{"compound": "Sr2V3O9", "space_group": "Cc", "system": "element: V", "method": "PBEsol+U+V (U and V by linear response)", "largest moment of an atom by PBEsol+U+V [μB]": 0.73}
{"compound": "MgNi4O8", "space_group": "R-3m", "system": "element: Ni", "method": "PBEsol+U+V (U and V by linear response)", "largest moment of an atom by PBEsol+U+V [μB]": 1.69}
{"compound": "NaLi2MnO4", "space_group": "Pmn21", "system": "element: Mn", "method": "PBEsol+U+V (U and V by linear response)", "largest moment of an atom by PBEsol+U+V [μB]": 1.56}
{"compound": "FeSb3O7", "space_group": "C2221", "system": "element: Fe", "method": "PBEsol+U+V (U and V by linear response)", "largest moment of an atom by PBEsol+U+V [μB]": 3.89}
{"compound": "CoO2", "space_group": "C2/m", "system": "element: Co", "method": "PBEsol+U+V (U and V by linear response)", "largest moment of an atom by PBEsol+U+V [μB]": 1.16}